When a (100) slab of GdRuPdSi2 (space group No. 119) (4.1 Å thick) is calculated with DFT (r2SCAN), the theoretical band gap is 0.00 eV. When Ru3IrO8 (space group No. 47) is calculated with DFT (PBE), the lattice constant a is 3.139 Å, the lattice constant b is 6.399 Å and the lattice constant c is 6.400 Å. When a (11-20) slab of Al3NPAs (space group No. 156) (3.7 Å thick) is calculated with HSEsol, the ionization potential is 6.06 eV. We ran DFT (PBEsol) on a (11-20) slab of wurtzite copper(I) chloride (9.3 Å thick) and found that its electron affinity is 3.95 eV. We ran PET-MAD-S 1.6 (machine-learned potential) on a neutral vacancy on the Ta sublattice (4-fold site) in Ta8C5 (space group No. 166) (Ta-rich case, periodic cell with 26 atoms) and found that its defect formation energy is 5.02 eV. We ran DFT (r2SCAN) on a sheet of Bi3Se4 and found that its work function is 4.61 eV. We ran PW91 on the (100) surface of MnP-type PdSi (space group Pnma) (11.1 Å film) and found that its density of states within about 0.2 eV of the Fermi level is 0.381 states/eV per atom. When a (100) slab of TaNbTe8 (space group No. 89) (6.5 Å thick) is calculated with DFT (PBE), the theoretical band gap is 0.00 eV. When Li2MgBi (space group No. 123) is calculated with RPBE, the volume is 22.1 Å³ per atom. When a (001) slab of galena (lead(II) sulfide) (11.8 Å thick) is calculated with DFT (PBE), the electron affinity is 3.16 eV. When PbS (Fm-3m) is measured, the electron affinity is 4.6 eV (300 K). When NiAg2Al3 (space group P4/mmm) is calculated with PET-OMat-S (machine-learned potential), the shear modulus (Hill average) is 25.22 GPa, the Young's modulus (Hill average) is 69.92 GPa, the elastic constant C11 is 146.4 GPa, the elastic constant C12 is 96.02 GPa, the elastic constant C13 is 90.52 GPa and the elastic constant C33 is 103.4 GPa. We ran PET-OMAD-S (machine-learned potential) on Zn4Te2SSe (space group Amm2) and found that its energy of formation is -0.53 eV per atom. When a (110) film of InP (about 8 Å thick) is calculated with hybrid DFT (HSE06), the theoretical band gap is 1.98 eV. We ran DFT (PBEsol) on PdNiIn3 (space group P3m1) and found that its volume is 18.4 Å³ per atom. We ran DFT (r2SCAN) on ScSnGeSbSe5 (space group No. 156) (remark: doubtful: it includes the strain energy of another functional's geometry) and found that its energy of formation is -0.70 eV per atom. We ran DFT (PBEsol) on the (10-10) surface of CoNi2Al3 (space group P-3m1) (10.5 Å film) and found that its work function is 4.48 eV.